At the r2SCAN meta-GGA level, orthorhombic CuAuIn (space group No. 74) shows an E_form of -0.1 eV per atom.